Simulation summary

rhombohedral calcium hafnate (R-3, no. 148)
functional: MACE-MPA-0 (machine-learned potential)
V/N: 13.8 Å³ per atom